HfB2 (P6/mmm), interstitial Cl, another low site, Cl next to 1 B and 3 Hf, 1.28 Å from the nearest ideal B site | RPBE on rescaled r2SCAN geometries (remark: not checked against measurements) | energy above the r2SCAN ground-state configuration (Cl coordinated by 2 B, ZPE not included): 0.20 eV